Simulation summary

optB88-vdW//rev-vdW-DF2 gives NH₃ on Rh(111) with 1.9 preadsorbed MeCp ligands per nm² (supercell area of 1.57 nm²) (remark: the same calculation in rev-vdW-DF2 missed its lab check on clean surfaces) an adsorption energy ΔE_ads (exothermic negative) of -0.88 eV.

HISS predicts that an interface-adjacent In vacancy in the Al₂O₃/In₀.₅Ga₀.₅As(001) heterostructure with a cation-terminated In₀.₅Ga₀.₅As surface (9.3 Å into the In0.5Ga0.5As from interface 2, the lower cation-terminated (001) face of In0.5Ga0.5As against Al2O3, at a site bonded to 4 As) (remark: one site in one model; a metastable level in HSE06; the defect moves or rebonds away from this site; the same calculation in HSE06 missed its lab check) has an energy of the +3/+2 transition level relative to the valence-band edge of In₀.₅Ga₀.₅As of 0.54 eV, an energy of the +2/+1 transition level relative to the valence-band edge of In₀.₅Ga₀.₅As of 0.06 eV and an energy of the +1/-1 transition level relative to the valence-band edge of In₀.₅Ga₀.₅As of 0.56 eV.

PBEsol on rescaled r²SCAN geometries predicts that (100) cleavage through a layer of substitutional O on N sites in TiN (#225) (O at 2.79 atoms per nm² = 1 per 4 primitive cells of the plane, no net charge, fracture between atomic planes spaced 2.12 Å, Ti+N-terminated on both sides) (remark: not checked against measurements) has a change in unrelaxed cleavage energy per O atom with respect to the pristine crystal of -0.33 eV, a critical stress σ_c for rigid cleavage, estimated at the r²SCAN peak-stress opening of 32.3 GPa and an estimated change in peak cohesive stress (σ_max − σ_max,pure)/σ_max,pure at the r2SCAN peak-traction opening of -3.6 %.

r²SCAN gives an added La atom in a-Y₂Si₂O₇ (charge state q = +2, electron chemical potential at midgap, average over the cells' most stable sites) (remark: not checked against measurements; a learned potential made the glass; charge or spin leaves the guest in some cells) a dissolution energy relative to bulk La of -2.66 eV and a solution energy referenced to the isolated La atom of -6.59 eV.